DFT results

crystal, symmetry, case, method, result
ZnCaBa(010), #12, 4.4 Å film, r²SCAN, ⟨d_NN⟩ 2.981 angstrom; slab thickness between the outermost nuclei 2.787 angstrom; closest atom–atom distance 2.430 angstrom
CdMg₃S₄, #215, "Te atom occupying a S lattice site (TeS), 1 in 16", PET-OMAD-S (machine-learned potential), ΔE_sub 1.3 eV
SnHfS₃Se, #44, -, GGA-PBEsol, K_0 38 GPa
Al₃IrHf₂, #166, "neutral Hf-on-Ir antisite (HfIr), 24-atom cell, from the pure elements", OFR2, formation enthalpy 3.0 eV
PtNbGe, #62, -, r²SCAN, mean atomic volume 16 A^3/atom
V₂Ti₃C₅, #12, "neutral C-site vacancy (v_C) (site 2 of 3), 30-atom cell, from the pure elements", r²SCAN, formation enthalpy 0.3 eV
NbTaGd₂O₈, #3, -, GGA-PBEsol, average distance d_avg from Ta to the 6 nearest atoms 2.019 angstrom; average distance d_avg from Nb to the 6 nearest atoms 2.022 angstrom
InHg₂RbTe₄, #23, -, LDA, harmonic mean of the directional hole effective masses 1.191 m0